With PBEsol on HSE06 geometries, we obtain for the Nb_{Hf}–Vac_{O} complex in monoclinic HfO₂ (P2₁/c, #14) (charge -1, spin 1, on the O site with 4 Hf at a mean 2.20 Å, about C1 symmetry, nucleus: Nb with 6 O at 2.12 to 2.26 Å, part of the defect and with the most spin) a Voronoi atomic spin population ρ of 1.291 electrons.
Calculations on the F_{C}–P_{C} complex in 4H-SiC (P6₃mc, #186) (4H polytype, charge +1, spin 1/2, on the quasi-cubic site of C and the quasi-cubic site of C, about C1 symmetry, nucleus: F with 1 Si at 1.63 Å, part of the defect, 2.23 Å from the atom with the most spin) with r2SCAN on HSE06 geometries yield a Voronoi atomic spin population ρ of 0.060 electrons.